| Formula | System | Method | Remark | H–C distance between the reacting atoms in the transition state [Å] | Co–O distance between the reacting atoms in the transition state [Å] | O–H distance between the reacting atoms in the transition state [Å] | Transition-state Co···C separation, minimum of 5 reacting pairs [Å] | Transition-state Co···C separation, maximum of 5 reacting pairs [Å] |
|---|---|---|---|---|---|---|---|---|
| amorphous SiO2 with 4.1 OH per 100 Å² of surface | reaction O-H* + CoCp2 → O-Co(C5H5)* + CpH (CoCp2 = bis(cyclopentadienyl)cobalt) at a full inhibitor layer of acetic acid (bound by AcOH + OH* → C2H3O2* + H2O; 3.4 per nm²), less one molecule per cell,, A = 1.45 nm² per cell | r2SCAN+rVV10 | one patch of a glass that a learned potential made; the slab has a lower form | 1.38 | 1.98 | 1.24 | 2.11 | 3.17 |